Calculated properties

DFT (PBE) predicts that orthorhombic tantalum heminitride (Ta2N) in Pnnm has a formation energy of -0.88 eV/atom. In experiments on Ta2N (phase not stated), the formation enthalpy is -65 kcal/mol (298 K). r2SCAN+U gives monoclinic MnSn2F6 in C2/c a formation energy of -2.55 eV/atom. r2SCAN+rVV10 predicts that triclinic NbSiBr8 in P-1 (NM calculation) has a formation energy of -0.94 eV/atom. r2SCAN+rVV10 gives α-tin(II) oxide a formation energy of -1.43 eV/atom. When it is measured, the formation enthalpy is -68.4 kcal/mol (single crystal, 298 K). r2SCAN+rVV10 predicts that rhombohedral RbK4As2 in R-3m has a formation energy of -0.45 eV/atom. DFT (PBE) gives Ca3Zn2P2H4 in I4/mmm a formation energy of -0.62 eV/atom. DFT (r2SCAN) gives monoclinic Rb4ZnFe2GeS8 in P2 a formation energy of -0.98 eV/atom. DFT (PBE) predicts that monoclinic CsSbS2 in C2/c has a formation energy of -0.76 eV/atom. r2SCAN+U gives orthorhombic RbCoO2 in C222 a formation energy of -1.30 eV/atom. DFT (r2SCAN) gives rhombohedral BaZn2(PO4)2 in R-3 a formation energy of -2.48 eV/atom. r2SCAN+rVV10 predicts that monoclinic Hf5Sn2Te3Se9 in Cm has a formation energy of -1.20 eV/atom. r2SCAN+U gives monoclinic CrNbV2O8 in Cm a formation energy of -2.59 eV/atom. r2SCAN+rVV10 gives tetragonal CaHgF4 in I41/amd a formation energy of -2.97 eV/atom. DFT (r2SCAN) predicts that tetragonal Li10Zn2O7 in I-4m2 has a formation energy of -1.90 eV/atom. DFT (PBEsol) predicts that orthorhombic AuInTeSe in Pbam has a formation energy of -0.23 eV/atom. r2SCAN+U gives rhombohedral CaPdF6 in R-3 a formation energy of -2.54 eV/atom. DFT (r2SCAN) gives monoclinic indium trihydroxide (In(OH)3) in Cc a formation energy of -1.35 eV/atom. Measurements on In(OH)3 (Im-3) find a formation enthalpy of -895 kJ/mol (298 K). DFT (r2SCAN) predicts that hexagonal Ta4V3 in P6/mmm has a formation energy of -0.04 eV/atom. r2SCAN+rVV10 gives K2NaGaP2 in Ibam a formation energy of -0.60 eV/atom. DFT (r2SCAN) gives vacancy-ordered double perovskite cesium titanium(IV) chloride a formation energy of -2.16 eV/atom. As measured, it has a formation enthalpy of -1797 kJ/mol, or -2.069 eV/atom. DFT (r2SCAN) gives hexagonal Hf3NiCu2Al3 in P-62m a formation energy of -0.55 eV/atom. DFT (r2SCAN) predicts that orthorhombic AcMnO3 in Imma has a formation energy of -3.02 eV/atom. DFT (PBE) predicts that tetragonal SiB2O4F2 in I-42d has a formation energy of -2.63 eV/atom. DFT (PBE) gives tetragonal Rb2AuSn in I-42m a formation energy of -0.26 eV/atom. DFT (PBE) predicts that monoclinic CuFeS4 in P21/c has a formation energy of -0.28 eV/atom. DFT (PBE) gives Li2Ce2Bi3 in R-3m a formation energy of -0.67 eV/atom. r2SCAN+D4 gives (C3N3Cl3)(CCl4) in P3 a formation energy of -0.09 eV/atom. r2SCAN+U predicts that triclinic FeVWO7 in P-1 has a formation energy of -2.08 eV/atom. DFT (r2SCAN) gives monoclinic YAlB2O6 in C2/c a formation energy of -3.13 eV/atom. DFT (r2SCAN) predicts that orthorhombic Ba2YCuO5 in Cmcm has a formation energy of -2.54 eV/atom. hybrid DFT (HSE06) predicts that MgGeP2 in I-42d has a formation energy of -0.39 eV/atom. r2SCAN+rVV10 predicts that SnIF in Pnma has a formation energy of -1.47 eV/atom.